DFT (r2SCAN) predicts that CdTe (cadmium telluride) in F4̄3m (under equibiaxial tensile strain in the (100) plane, relaxed along the normal) has a M_biaxial (small-strain limit) of 40 GPa.
r2SCAN+rVV10 predicts that a top Hf atom (originally bonded to 6 F) carrying 4 OiPr (the surface has 4 F fewer) on HfF4(100) (1.52 nm² cell) (remark: a state may be metastable) has a Bader atomic charge of Hf of 2.71 e, a net Bader charge of all ligands of -2.36 e, a Hf atom outward displacement of 1.74 Å, a d_min(Hf–surface) of 2.21 Å and a number of remaining Hf–surface bonds of 2.
HSE06-D3(BJ)//r2SCAN+rVV10 predicts that the reaction Mn* + 2 Cl* + HI(g) → Mn vacancy + MnClI(g) + HCl(g) at a top Mn atom (originally bonded to 5 Cl) on MnCl2(10-14) (1.58 nm² cell) (remark: r2SCAN+rVV10 missed its lab check on which materials etch) has an overall reaction energy per removed atom of 2.85 eV.
r2SCAN+rVV10 predicts that the reaction Si-H* + Ti(C5Me5)(OMe)3 → Si-Ti(C5Me5)(OMe)2* + MeOH (ligand exchange on a hydrogen-ended surface) on Si(100)-2×1 fully terminated by H–Si–Si–H dimers (in-plane supercell area of 1.18 nm²) (remark: the saddle may be that of another motion) has a ZPE correction to the activation energy relative to the adsorbed state of 0.06 eV and a zero-point energy of the transition state relative to that of the isolated reactants of 0.07 eV.
r2SCAN+rVV10 on rescaled rev-vdW-DF2 geometries predicts that Si-terminated PtSi(011) with one Si atom in the surface plane replaced by Zr (indexed with b < a < c) (remark: the same calculation in rev-vdW-DF2 missed its lab check on pure metals) has an E_f(Zr_Si) with respect to solid Zr and Si of -0.01 eV and an impurity segregation energy, E(this site) − E(same site type 5.1 Å deep) of -0.29 eV.
harmonic transition-state theory on RPBE//rev-vdW-DF2 predicts that the reaction Ni(CH2CHCH2)(Cp)* → Ni(CH2CHCH2)* + (Cp)* on Ni-terminated δ-Ni2Si(100) (axes b < a < c) precovered with 2.9 N(CH3)2 per nm² (in-plane cell area 1.05 nm²) (remark: the layer rearranges into a higher form than its reference, and a lower one may exist; an adsorbate's ring lies on the surface, and has nearly left its metal; the barrier may be too high, as the path starts above the reactants' lowest state; may be too fast, as any rise to the separated fragments isn't counted; the reactant is unbound in this method, so this means little) has a decadic logarithm of the forward rate coefficient in s⁻¹ at 200 °C of 3.6, a decadic logarithm of the forward rate coefficient in s⁻¹ at 300 °C of 5.3 and a decadic logarithm of the forward rate coefficient in s⁻¹ at 400 °C of 6.5.
DFT-PBEsol gives the band of the bend of CH bonded to two C and Hf (mixed with the C-C stretch of CH bonded to two C and Hf; the 3rd highest in wavenumber of 6 such; 2 modes per cell) at the reacting site before the step O-Hf(C5H5)(NMe2)(OH)* + H2O → O-Hf(C5H5)(OH)2* + HNMe2 (earlier: HfCp(NMe2)3 binds at O-H and loses NMe2 as HNMe2, then H2O replaces the grafted group's NMe2 with OH, releasing HNMe2) on hydroxylated α-cristobalite SiO₂(101) (single silanols, 4.9 OH/nm²) (in-plane cell area of 1.6 nm²) (remark: such values missed their lab check in r2SCAN+rVV10) an intensity-weighted ⟨ν̃_harm⟩ of 1046 cm^-1.
LAK on r2SCAN geometries predicts that cubic SrTiO₃ (Pm-3m) with a 3.7% Nb fraction on the Ti sublattice (6.2×10²⁰ cm⁻³) (periodically doped with neutral impurities, r2SCAN cell parameters from before doping, excluding SOC) (remark: not checked against measurements; forms that distort the whole host were lower) has an energy of the lowest VBM-derived level in the doped crystal relative to the undoped VBM of -0.143 eV, a spectral weight carried by the lowest component of the split valence band maximum of 9 %, a doping-induced shift of the second-lowest sublevel of the split valence band edge of -0.034 eV and a weight of the second-lowest split VBM level in the spectral function of 91 %.